Calculated properties

1. the gas-phase dissociative electron attachment e⁻ + W(CO)4(NH3) → W(CO)3(NH3)⁻ + CO: r²SCAN-D4//ωB97X-D3(BJ) (remark: not checked against measurements) thermochemical threshold energy at 0 K 0.94 eV
2. gas-phase ion-pair dissociation e⁻ + CHBr3 → CBr3⁺ + H⁻ + e⁻: r²SCAN-D4//ωB97X-D3(BJ) (remark: not checked against measurements) thermochemical threshold energy at 0 K 10.83 eV
3. electron-impact polar dissociation of GeI gas to I⁻ + Ge⁺: B2GP-PLYP-D3(BJ)//ωB97X-D3(BJ) (remark: not checked against measurements) thermochemical threshold energy at 0 K 7.72 eV
4. gas-phase dissociative electron attachment e⁻ + Si(vinyl)Cl3 → Si(vinyl)Cl2 + Cl⁻: ωB97M-V//ωB97X-D3(BJ) (remark: not checked against measurements) thermochemical threshold energy at 0 K 1.24 eV
5. gas-phase dissociative ionization e⁻ + SMe → CH3 + S⁺ + 2 e⁻, parent molecule: methanethiyl radical: B2GP-PLYP-D3(BJ)//ωB97X-D3(BJ) (remark: not checked against measurements) thermochemical threshold energy at 0 K 13.27 eV
6. the gas-phase ion-pair formation e⁻ + AlFBr → AlF⁺ + Br⁻ + e⁻: ωB97M-V//ωB97X-D3(BJ) (remark: not checked against measurements) thermochemical threshold energy at 0 K 8.51 eV
7. gas-phase ion-pair formation e⁻ + LaCl3(NCMe) → LaCl3⁻ + MeCN⁺ + e⁻, NCMe: acetonitrile: B2GP-PLYP-D3(BJ)//ωB97X-D3(BJ) (remark: not checked against measurements) thermochemical threshold energy at 0 K 11.83 eV
8. the gas-phase dissociative ionization e⁻ + GaHCl → GaH + Cl⁺ + 2 e⁻: ωB97M-V//ωB97X-D3(BJ) (remark: not checked against measurements) thermochemical threshold energy at 0 K 15.86 eV
9. gas-phase EI fragmentation WClBr3 + e⁻ → [WClBr2]⁺ + Br + 2e⁻: ωB97M-V//ωB97X-D3(BJ) (remark: not checked against measurements; a ground state's spin is unsure) thermochemical threshold energy at 0 K 11.28 eV
10. the gas-phase dissociative ionization e⁻ + InBr2I → InBrI + Br⁺ + 2 e⁻: r²SCAN-D4//ωB97X-D3(BJ) (remark: not checked against measurements) thermochemical threshold energy at 0 K 14.91 eV
11. the gas-phase dissociative electron attachment e⁻ + Zr(OtBu)4 → Zr(OtBu)3⁻ + OtBu: B2GP-PLYP-D3(BJ)//ωB97X-D3(BJ) (remark: not checked against measurements) thermochemical threshold energy at 0 K 4.83 eV
12. reaction SeH(SiH3)(g) + e⁻ → SeH(g) + SiH3⁻(g): B2GP-PLYP-D3(BJ)//ωB97X-D3(BJ) (remark: not checked against measurements) thermochemical threshold energy at 0 K 1.94 eV
13. gas-phase electron-impact dissociative ionization e + Ga(CF3)2 → Ga(CF3)⁺ + CF3 + 2e: PBE0-D3(BJ)//ωB97X-D3(BJ) (remark: not checked against measurements) thermochemical threshold energy at 0 K 9.47 eV
14. the gas-phase dissociative ionization e⁻ + Ir(EtCp)(C2H4) → Ir(C2H4) + EtCp⁺ + 2 e⁻: B2GP-PLYP-D3(BJ)//ωB97X-D3(BJ) (remark: not checked against measurements; a ground state's spin is unsure) thermochemical threshold energy at 0 K 12.00 eV
15. gas-phase EI fragmentation WO2(OH) + e⁻ → [WO(OH)]⁺ + O + 2e⁻: B2GP-PLYP-D3(BJ)//ωB97X-D3(BJ) (remark: not checked against measurements) thermochemical threshold energy at 0 K 15.34 eV
16. the gas-phase dissociative ionization e⁻ + BF(OH) → B(OH)⁺ + F + 2 e⁻: B2GP-PLYP-D3(BJ)//ωB97X-D3(BJ) (remark: not checked against measurements) thermochemical threshold energy at 0 K 14.66 eV